Calculated properties

hexagonal Zr$_{2}$VN$_{3}$ [No. 187] | PET-MAD-S 1.6 (machine-learned potential) | C$_{44}$ 109.3 GPa
tetragonal Cd$_{5}$S$_{2}$Se$_{2}$Te [No. 119] | PET-OMat-S (machine-learned potential) | lowest optical phonon frequency at Γ (imaginary shown as negative) 31.31 1/cm
trigonal W$_{2}$S$_{3}$Se [No. 156], +1.2% biaxial strain in the (0001) plane | PBE+D3(BJ) (remark: doubtful) | ε(0) 12.3
NbMo7N8 [P3m1], -2% uniaxial strain along [0001] | DFT (LDA) | calculated energy gap 0.00 eV
cubic Al$_{2}$Si$_{2}$O$_{7}$ [No. 227], at 6 GPa | HSE03 | calculated lowest direct band-gap energy E$_{dir}$ 5.930 eV
orthorhombic MgSiP$_{2}$ [No. 33] | r2SCAN+D4 | electron band mass 0.52 m_0
ZrCuHg2 [F-43m], +3% biaxial strain in the (001) plane, other dimensions held | DFT (r2SCAN) | density of electronic states g(E) within roughly 0.2 eV on either side of the Fermi level 0.421 states/eV per atom | ⟨v$_{F}$⟩ 5.666 10⁵ m/s | E$_{strain}$ 21.82 meV atom⁻¹ | mean in-plane stress (negative in compression) 5.965 GPa
trigonal Al$_{2}$AsSb [No. 156] | SevenNet-l3i5 (machine-learned potential) | formation energy from the elements -0.30 eV per atom
monoclinic Al$_{3}$B$_{5}$N$_{8}$ [No. 8] | DFT (LDA) | a 14.96 Å | unit-cell edge length b 2.652 Å | c 8.955 Å | density ρ 2.320 g/cm^3 | mean nearest-neighbour distance 1.495 Å | lattice angle β of the conventional cell 95.45 °
hexagonal Y$_{2}$O$_{2}$S, -1% biaxial strain in the (11-20) plane | DFT-PBEsol | hole effective mass m$_{h}$* harmonically averaged over directions 0.975 m_0
hexagonal PbBeSSe [No. 186] | rev-vdW-DF2 (remark: doubtful: the gap is so narrow that the bands may be inverted) | hole effective mass m$_{h}$* harmonically averaged over directions 0.358 m_0
monoclinic InGa$_{3}$Al$_{2}$As$_{6}$ [No. 8] | DFT-PBE | a 21.36 Å | unit-cell edge length b 4.115 Å | c 7.125 Å | density ρ 4.654 g/cm^3 | mean nearest-neighbour distance 2.494 Å | lattice angle β of the conventional cell 109.4 °
tetragonal Pb$_{2}$HfTiO$_{6}$ [No. 123] | DFT-PBE | electron band mass 0.28 m_0
trigonal Zn$_{3}$S$_{2}$Se [No. 156], +2.4% biaxial strain in the (11-20) plane, other dimensions held | Stillinger-Weber (force field) | E$_{strain}$ 13.27 meV atom⁻¹ | mean in-plane stress (negative in compression) 4.034 GPa
rhombohedral In$_{3}$Ga$_{2}$N$_{5}$ [No. 166] | DFT-PBE (remark: doubtful: the gap is so narrow that the bands may be inverted) | electron band mass 0.22 m_0
trigonal Ge$_{3}$N$_{4}$ [No. 159] | DFT-PBE | volume 12.8 Å³ per atom